polar orthorhombic (Pca21) Hf0.5Zr0.5O2 with La on 6.25% of the cation sites and compensating vacancies on 1.56% of the O sites, (111) layer under equibiaxial strain of -3%, one Hf15Zr15La2O63 special quasi-random cell, domain-wall-free polarization reversal through the tetragonal phase / HSE06 on r²SCAN+rVV10 geometries (remark: not checked against measurements; the tetragonal structure is distorted; the reversed state isn't stable) / Eb to reach the tetragonal phase: 6.2 meV per formula unit
Pca2_1 Hf0.5Zr0.5O2:(Al,Ce) with 12.5% Al and 6.25% Ce on the cation sublattice and 3.12% charge-compensating V_O on the O sublattice, cell relaxed to zero stress, single Hf13Zr13Al4Ce2O62 SQS, all units switched together via the tetragonal structure / r²SCAN+rVV10 (remark: not checked against measurements; the tetragonal structure is distorted; the reversed state isn't stable) / Eb to reach the tetragonal phase: 11.5 meV per formula unit
Pca2_1 ZrO2:(Y,Sc) with 6.25% Y and 6.25% Sc on the cation sublattice and 3.12% charge-compensating V_O on the O sublattice, cell relaxed to zero stress, single Zr28Y2Sc2O62 SQS, all units switched together via the tetragonal structure / HSE06 on r²SCAN+rVV10 geometries (remark: not checked against measurements; a more distorted form of the stress-free polar phase is lower; the tetragonal structure is distorted; the reversed state isn't stable) / Eb to reach the tetragonal phase: 22.0 meV per formula unit
polar orthorhombic (Pca21) HfO2 with Al on 12.5% of the cation sites and compensating vacancies on 3.12% of the O sites, cell relaxed to zero stress, single Hf28Al4O62 SQS, all units switched together via the tetragonal structure / r²SCAN+rVV10 (remark: not checked against measurements; a more distorted form of the stress-free polar phase is lower; the tetragonal structure is distorted; the reversed state isn't stable) / Eb to reach the tetragonal phase: 16.1 meV per formula unit
Pca2_1 HfO2:(Y,Ce) with 12.5% Y and 6.25% Ce on the cation sublattice and 3.12% charge-compensating V_O on the O sublattice, cell relaxed to zero stress, single Hf26Y4Ce2O62 SQS, all units switched together via the tetragonal structure / r²SCAN+rVV10 (remark: not checked against measurements; the polar phase is strongly distorted; the tetragonal structure is distorted; the reversed state isn't stable) / Eb to reach the tetragonal phase: 12.9 meV per formula unit
La- and Mo-codoped o-HfO2 (Pca2₁), La at 12.5% and Mo at 6.25% of the cation sublattice, cell relaxed to zero stress, single Hf26La4Mo2O64 SQS, all units switched together via the tetragonal structure / HSE06 on r²SCAN+rVV10 geometries (remark: not checked against measurements; the tetragonal structure is distorted; the reversed state isn't stable) / Eb to reach the tetragonal phase: 11.7 meV per formula unit
polar orthorhombic (Pca21) HfO2 with Nd on 18.8% of the cation sites and compensating vacancies on 4.69% of the O sites, cell relaxed to zero stress, single Hf26Nd6O61 SQS, all units switched together via the tetragonal structure / HSE06 on r²SCAN+rVV10 geometries (remark: not checked against measurements; the polar phase is strongly distorted; the tetragonal structure is distorted; the reversed state isn't stable) / Eb to reach the tetragonal phase: 31.8 meV per formula unit
polar orthorhombic (Pca21) Hf0.5Zr0.5O2 with Mn on 9.38% of the cation sites and compensating vacancies on 4.69% of the O sites, cell relaxed to zero stress, single Zr15Hf14Mn3O61 SQS, all units switched together via the tetragonal structure / r²SCAN+rVV10 (remark: not checked against measurements; the tetragonal structure is distorted; the reversed state isn't stable) / Eb to reach the tetragonal phase: 12.8 meV per formula unit
polar orthorhombic (Pca21) Hf0.5Zr0.5O2 with Dy on 12.5% of the cation sites and compensating vacancies on 3.12% of the O sites, cell relaxed to zero stress, single Hf14Zr14Dy4O62 SQS, all units switched together via the tetragonal structure / HSE06 on r²SCAN+rVV10 geometries (remark: not checked against measurements; the tetragonal structure is distorted; the reversed state isn't stable) / Eb to reach the tetragonal phase: 25.7 meV per formula unit
polar orthorhombic (Pca21) ZrO2 with Sm on 12.5% of the cation sites and compensating vacancies on 3.12% of the O sites, cell relaxed to zero stress, single Zr28Sm4O62 SQS, all units switched together via the tetragonal structure / r²SCAN+rVV10 (remark: not checked against measurements; a more distorted form of the stress-free polar phase is lower; the tetragonal structure is distorted; the reversed state isn't stable) / Eb to reach the tetragonal phase: 5.2 meV per formula unit
La-doped ferroelectric orthorhombic ZrO2 (Pca2_1, 12.5% of cation sites) with charge-compensating vacancies on 3.12% of the O sites and the dopants successively filling adjacent cation planes perpendicular to the a axis, tetragonal-phase-mediated homogeneous ferroelectric switching, Zr28La4O62 supercell, zero external stress / HSE06 on r²SCAN+rVV10 geometries (remark: not checked against measurements; a more distorted form of the stress-free polar phase is lower; the tetragonal structure is distorted; the reversed state isn't stable) / Eb to reach the tetragonal phase: 14.9 meV per formula unit
polar orthorhombic (Pca21) Hf0.5Zr0.5O2 with Ba on 6.25% of the cation sites and compensating vacancies on 3.12% of the O sites, cell relaxed to zero stress, single Hf15Zr15Ba2O62 SQS, all units switched together via the tetragonal structure / r²SCAN+rVV10 (remark: not checked against measurements; the tetragonal structure is distorted; the reversed state isn't stable) / Eb to reach the tetragonal phase: 43.0 meV per formula unit
polar orthorhombic (Pca21) Hf0.5Zr0.5O2 with Be on 9.38% of the cation sites and compensating vacancies on 4.69% of the O sites, cell relaxed to zero stress, single Zr15Hf14Be3O61 SQS, all units switched together via the tetragonal structure / HSE06 on r²SCAN+rVV10 geometries (remark: not checked against measurements; the tetragonal structure is distorted; the reversed state isn't stable) / Eb to reach the tetragonal phase: 53.6 meV per formula unit
Pca2_1 HfO2:(Gd,Ge) with 12.5% Gd and 6.25% Ge on the cation sublattice and 3.12% charge-compensating V_O on the O sublattice, cell relaxed to zero stress, single Hf26Gd4Ge2O62 SQS, all units switched together via the tetragonal structure / r²SCAN+rVV10 (remark: not checked against measurements; the tetragonal structure is distorted; the reversed state isn't stable) / Eb to reach the tetragonal phase: 25.6 meV per formula unit
Al- and Nb-codoped o-ZrO2 (Pca2₁), Al at 12.5% and Nb at 12.5% of the cation sublattice, cell relaxed to zero stress, single Zr24Al4Nb4O64 SQS, all units switched together via the tetragonal structure / HSE06 on r²SCAN+rVV10 geometries (remark: not checked against measurements; the tetragonal structure is distorted; the reversed state isn't stable) / Eb to reach the tetragonal phase: 3.5 meV per formula unit
polar orthorhombic (Pca21) HfO2 with Sm on 12.5% of the cation sites and compensating vacancies on 3.12% of the O sites, cell relaxed to zero stress, single Hf28Sm4O62 SQS, all units switched together via the tetragonal structure / HSE06 on r²SCAN+rVV10 geometries (remark: not checked against measurements; the tetragonal structure is distorted; the reversed state isn't stable) / Eb to reach the tetragonal phase: 51.2 meV per formula unit